First-principles data

With GGA-PBE, we obtain for Ge2SiN4 in R3m a mean electronic dielectric constant ε_∞ of 6.155 and an isotropically averaged refractive index n(λ → ∞) of 2.481.